Calculated properties

| Formula | Space group | Case | Functional | Remark | Result |
|---|---|---|---|---|---|
| Cu atom inserted into amorphous Ga2O3 | - | q = +2, midgap Fermi level, mean over the most stable site in each supercell | r2SCAN+rVV10 on r2SCAN geometries | not checked against measurements; a learned potential made the glass; the glass settled further in some cells | solution energy referenced to bulk Cu -0.95 eV; solution energy with a gas-phase Cu atom as reference -5.08 eV |
| nitrogen incorporated in place of oxygen in a low-density amorphous InGaZnO4 network (mass density 5.53 g/cm³) | - | site mean | HSE06 (relaxed in HSE06) | a learned potential made the glass; not checked against measurements, and a related check on crystals missed; the sites that gave a value needn't be typical | energy of the oxygen vacancy filling reaction with half a molecule of N2 (defect charge 0 unfilled and -1 filled, Fermi level at the conduction band minimum, negative if favoured) 0.51 eV; energy of the oxygen vacancy filling reaction with half a molecule of N2 (defect charge +2 unfilled and -1 filled, Fermi level at the conduction band minimum, negative if favoured) 0.06 eV |
| isolated Ge⁰–Ag⁰ atom pair | - | lowest electronic state found, positive when Ag carries the partial positive charge | scalar-relativistic r2SCAN | - | electric dipole moment μ(r = 1.3 Å) 0.00 D; electric dipole moment μ(r = 1.4 Å) 0.36 D; electric dipole moment μ(r = 1.5 Å) 0.71 D; electric dipole moment μ(r = 1.6 Å) 0.22 D; electric dipole moment μ(r = 1.8 Å) 0.69 D; electric dipole moment μ(r = 2 Å) 0.95 D |
| dissociative electron ionisation of isolated La(NH2)3 (products: La(NH2)2, NH2⁺, 2 e⁻) | - | - | PBE0-D3(BJ)//ωB97X-D3(BJ) | not checked against measurements | 0 K thermochemical limit for the reaction 14.98 eV |
| bare Ru(0001) | - | (1-ethyl-1,4-cyclohexadiene)(ethylbenzene)ruthenium adsorbed on a full inhibitor layer of (dimethylamino)trimethylsilane (bound by SiMe3(NMe2) → SiC5H14N* + ½ H2; 1.9 per nm²), less one molecule per cell,, 1.57 nm² cell | rev-vdW-DF2//r2SCAN+rVV10 | not checked against measurements | molecular E_ads, negative for exothermic adsorption -1.19 eV |
| monoclinic HfO2 | P2_1/c | substitutional Ag on the Hf site, spin state with total moment 0 μB for defect charge +1 and 1 μB for defect charge 0 | DD-r2SCAN | one charge is never the lowest (negative U); one vibration describes it poorly; such values missed their lab check | effective phonon energy ħΩ in charge state +1, along the +1/0 configuration coordinate 78 meV; SHR in charge state 0, from the geometry of charge state +1 53; effective phonon energy ħΩ in charge state 0, along the +1/0 configuration coordinate 28 meV |
| wurtzite GaN alloyed with Mg and Zr at 8.33% and 8.33% of the cation sites, respectively | - | (0001) film, 0% biaxial strain, one Ga40Mg4Zr4N48 SQS | DFT (PBEsol) | not checked against measurements | piezoelectrically stiffened longitudinal sound velocity along the c axis 7.42 km s⁻¹ |
| W | - | Fe on a lattice site | DFT (PBEsol) | this method missed its lab check | elastic dipole P, with Pij = P δij (positive for expansion of the host) -7.2 eV |
| dissociative ionization of gaseous SiHF2 into SiHF + F⁺ + 2 e⁻ by electron impact | - | - | CCSD(T)//ωB97X-D3(BJ) | not checked against measurements | 0 K thermochemical limit for the reaction 22.51 eV |
| gaseous Ge(NMe2)4 | - | name: tetrakis(dimethylamino)germane | PBE0-D3(BJ)//ωB97X-D3(BJ) | not checked against measurements | vertical IE 7.26 eV; IP_ad 6.93 eV |
| rearranged form of amorphous SiO2 with F | - | one impact of a neutral 5 eV H atom, normally incident, aimed 0.56 Å from F at depth 1.4 Å and 0.92 Å from Si at depth 2.3 Å, substrate temperature 0 K, depths relative to the highest substrate atom, negative above it | r2SCAN molecular dynamics | one trajectory, not a mean; a learned potential made the glass | potential energy gained by the system at time 0.3 fs -0.02 eV; potential energy gained by the system at time 2.3 fs 0.03 eV; potential energy gained by the system at time 4.4 fs 0.46 eV; potential energy gained by the system at time 6.7 fs 2.32 eV; potential energy gained by the system at time 8.6 fs 3.70 eV; potential energy gained by the system at time 10.3 fs 2.60 eV |
| clean GaAs(001) with the c(4×4)β reconstruction | - | reaction Zn(C2H5)2(g) → ZnC2H5* + C2H5* (dissociative adsorption) at the two atoms of one dimer (bare As and bare As), central dimer of the block, 1.28 nm² surface cell | r2SCAN+rVV10 | other bonds change too; the saddle covers only part of the step | zero-point energy correction to the activation energy from the adsorbed state -0.04 eV; zero-point energy correction to the transition-state energy relative to the separated reactants -0.03 eV |